Within HSE06 hybrid DFT, trigonal CsLiSnBr$_6$ in P312 is found to have a calculated smallest valence-to-conduction band separation at the same k-point of 3.19 eV, a calculated SOC-corrected band gap of 3.02 eV and a calculated direct band gap with SOC of 3.02 eV.

ScFeIn2 in Cmcm was studied in r2SCAN meta-GGA, where its avg. Bader charge (Sc) equals 1.48 e, its avg. Bader charge (Fe) equals -0.55 e and its avg. Bader charge (In) equals -0.47 e.

Within r2SCAN+rVV10, C₇H₆AgN₅ in P2₁/c, monoclinic is found to have an elastic tensor component C$_{46}$ of 0.0 GPa.

rhombohedral HfZrInC in R3m was studied in r2SCAN meta-GGA, where its occupied In 5p band centre relative to E$_F$ equals -2.40 eV, its 2p-projected electron count per C site in the occupied bands equals 3.3 and its occupied C 2p band centre relative to E$_F$ equals -3.45 eV.